* ordered Hg0.5Zn0.5 [P4/mmm, No. 123]: r²SCAN ΔE_f 0.16 eV per atom
* Tl2ZnGeO4 [I-4]: r²SCAN electron effective mass m* 0.78 mₑ
* TiTe [P63/mmc]: r2SCAN+rVV10, from the optical spectrum free-carrier plasma energy 1.67 eV
* BaSi2B2O8 [Pnma]: r²SCAN calculated E_gap 6.38 eV
* Na2PdH2 [I4/mmm, No. 139]: r²SCAN mean atomic volume 14.1 Å³ per atom
* ZnAl2SiP4 [P-42m]: HSE06 with spin-orbit coupling calculated E_gap 1.84 eV
* ZrCl2 [P6_3/mmc, No. 194]: HSE06+D3 ΔE_f -1.94 eV per atom [expt.: ZrCl2 (phase not stated): formation enthalpy = -502 kJ/mol (298.15 K)]
* Li3FeF6 [R3, No. 146]: r2SCANh total magnetic moment per atom 0.00 Bohr magnetons per atom
* VAlB4 [Immm, No. 71]: a learned potential, at 300 K with vibrations, on a structure that the potential relaxed and DFT didn't mean atomic volume at T = 300 K from a machine-learned force field with lattice vibrations 8.20 Å³ per atom
* Sc3SiS2 [Immm]: r²SCAN r2SCAN electron-phonon resistivity at 300 K in the lowest-resistivity direction 15.57 μΩ-cm, ratio of the largest to the smallest principal resistivity calculated with r2SCAN 1.21, phonon-limited resistivity at 77 K from the Ziman formula (r2SCAN) 1.57 μΩ-cm, r2SCAN phonon-limited TCR at 300 K 0.401 % per K, τ_Drude (300 K, r2SCAN) 16.0 fs, ħω_p (r²SCAN) 4.18 eV
* Hg2P2O7·2H2O [P-1]: r2SCAN+rVV10 maximum n⁷p²/(ρv) for Brillouin scattering 215.5 10⁻⁹ m² s/kg, mean refractive index change per unit pressure 9.06 10⁻³ per GPa, maximum stress-optic constant C 26.83 per TPa, maximum acousto-optical figure of merit n⁶p²/(ρv³) for longitudinal sound waves 17.7 10⁻¹⁵ s³/kg
* K2LiBF6 [Fm-3m, No. 225]: r2SCAN, of the electrons alone, at long wavelengths optical index n 1.466, optical anisotropy Δn 0.000
* NaCaBi [P4/nmm, No. 129]: HSE06 total magnetic moment per atom 0.00 Bohr magnetons per atom
* LiSbP2Se6 [P-31c, No. 163]: r²SCAN calculated density 4.18 g/cm^3, signed distance to the hull of all other phases (positive above) -22 meV/atom, cohesive energy per atom 3.02 eV per atom
* LiPaP2 [I41/amd]: r2SCAN+rVV10 frequency of the lowest-lying optic mode at the zone centre -21 cm⁻¹, ω_max(Γ) with LO–TO splitting 395 cm⁻¹
* SbTeBr [Pnma, No. 62]: r2SCAN, of the electrons alone, at long wavelengths optical anisotropy Δn 0.842, optical index n 3.071
* Zn4N2BrCl [P2_1, No. 4]: r²SCAN mean atomic volume 17.5 Å³ per atom
* Na2SrHgSb2 [P3m1, No. 156]: HSE06 calculated E_gap 0.00 eV
* Sc2CO [P4/mmm, No. 123]: r²SCAN ΔE_f -2.10 eV per atom
* NaAl5Ti2O12 [Pbam]: r²SCAN static relative permittivity 18.9
* ScSi2 [P6/mmm, No. 191]: r²SCAN total magnetic moment per atom 0.00 Bohr magnetons per atom
* Sc3AlN [Pm-3m, No. 221]: isotropic Eliashberg theory in PBEsol superconducting critical temperature T_c from the isotropic Eliashberg equations 0.0 K
* Nb2BN [Cmcm]: PBEsol αK_T (PBEsol, 300 K) 5.15 MPa/K
* BaCu2Ge2 [I4/mmm, No. 139]: linear response in PBEsol electron-phonon mass enhancement parameter λ 0.49